DFT results

formula & space group & case & expt. & functional & remark & result \\
\hline
isolated slab with 8 metal-atom layers built from bulk P21/c Hf$_{0.5}$Zr$_{0.5}$O$_{2}$ in the (011) orientation & - & Hf and Zr in alternate planes, with 3 × (O added as a peroxide) on each face per 38 Å² cell & - & LDA on r2SCAN+rVV10 geometries & not checked against measurements & E$_{surf}$ (mean of both faces, relative to the crystal and free O2 at 0 K) 1.88 J m⁻²; energy measured from the monoclinic (P21/c) bulk and a reservoir of free O$_{2}$ at 0 K 552.2 meV per cation; energy to add oxygen from O$_{2}$ to the adsorbate-free film as peroxide, per added atom (negative if downhill) 0.098 eV; abs(E$_{vac}$(top face) − E$_{vac}$(bottom face)) 0.77 eV \\
a free-standing (001) film of 6 cation layers cut from antipolar orthorhombic (Pbca) HfO2 & - & indexed on a 10.0 × 5.2 × 5.0 Å cell, at -3% biaxial strain, bare & - & LDA on r2SCAN+rVV10 geometries & not checked against measurements; it may have no barrier to the lower form; only metastable & E$_{surf}$ (mean of both faces, relative to the equally strained crystal) 2.13 J m⁻²; energy relative to the unstrained bulk monoclinic (P21/c) phase 623.9 meV per cation; abs(E$_{vac}$(top face) − E$_{vac}$(bottom face)) 0.00 eV \\
unsupported 6-cation-layer slab model of the rutile (P42/mnm) TiO$_{2}$ (101) surface & - & 2×1 cell, with 1 × (3 O replaced by 2 N) on each face per 50 Å² cell & - & PBEsol on r2SCAN+rVV10 geometries & not checked against measurements & E$_{surf}$ (mean of both faces, relative to the crystal and free NH3 and H2O at 0 K) 1.98 J m⁻²; energy to replace 3 O of the bare film with 2 N, using NH$_{3}$ and producing H$_{2}$O (negative if favored) 2.650 eV; abs(E$_{vac}$(top face) − E$_{vac}$(bottom face)) 0.00 eV \\
Pt & #225 & (3 $\bar{1}$ 1) facet, unreconstructed, vicinal to (100) & - & RPBE on rescaled PBEsol geometries & not checked against measurements & E$_{surf}$ 1.54 J m⁻² \\
Rh & #225 & (7 5 $\bar{1}$) facet, unreconstructed, vicinal to (110) & - & RPBE on rescaled PBEsol geometries & not checked against measurements & E$_{surf}$ 2.22 J m⁻² \\
Ni & Fm-3m & (111) surface, unreconstructed & Ni (Fm-3m): mean surface energy = 2.28 J/m² (crystal-vapor) & r2SCAN+rVV10 on rescaled PBEsol geometries & not checked against measurements & E$_{surf}$ 2.43 J m⁻² \\
isolated slab with 6 metal-atom layers built from bulk P21/c ZrO$_{2}$ in the (001) orientation & - & with 3 H2O taken up on each face per 27 Å² cell & - & HSE06 on r2SCAN+rVV10 geometries & the same calculation in r2SCAN+rVV10 missed its lab check & E$_{surf}$ (mean of both faces, relative to the crystal and free H2O at 0 K) -0.19 J m⁻² \\